Simulation summary

According to DD-RSH-CAM, interstitial Si in Mg3CdTe4 [P-43m] (an ordered alloy) (remark: the guest may have taken a host atom's site) has a minimum Si–Te interatomic distance in charge state +4 of 2.52 Å.